Computed values

[PBEsol] Pt3PdSi4 in Pmc2_1, no. 26: lattice constant a = 3.572 Å, lattice constant b = 11.91 Å, lattice constant c = 5.571 Å
[PBE] SnGeH, nanosheet: lattice constant a = 4.363 Å, lattice constant b = 7.292 Å, height between the outermost atoms = 8.669 Å
[r2SCAN] In4Al2P3Sb3 in P3m1, no. 156, zinc replacing aluminum (next to 4 Sb), substitution level 1/6: lattice constant a = 4.293 Å, lattice constant c = 21.25 Å, mean distance from the doped site to its 4 nearest neighbours = 2.611 Å, change in volume per atom = -0.724 %
[PBE] Ti2NbAlC2 in P3m1, no. 156: lattice constant a = 3.108 Å, lattice constant c = 18.71 Å
[r2SCAN] Au3In in Pmmn, Sn substituting for In, 12.5% Sn: lattice constant a = 4.724 Å, lattice constant b = 6.006 Å, lattice constant c = 5.219 Å, mean distance from the doped site to its 12 nearest neighbours = 2.989 Å, change in volume per atom = 0.322 %
[PBE] ZnSiCS in R3m, N substituting for C, 1 in 7: lattice constant a = 3.509 Å, lattice constant c = 18.62 Å, mean distance from the doped site to its nearest neighbour = 1.661 Å, change in volume per atom = -0.411 %
[PBEsol] TiAl3O6 in R3, no. 146: lattice constant a = 4.876 Å, lattice constant c = 13.23 Å, density = 4.112 g/cm³, mean distance to the nearest neighbour = 1.881 Å, mean distance from Al to its 6 nearest neighbours = 1.930 Å
[PBEsol] PaIr3 in P4/mmm, no. 123, ruthenium replacing iridium (site 2 of 2), (001)-oriented, in-plane biaxial strain of +2.4%, 1 of 24 sites doped: lattice constant a = 4.134 Å, lattice constant c = 3.954 Å, mean distance from the doped site to its 12 nearest neighbours = 2.875 Å, change in volume per atom = -0.031 %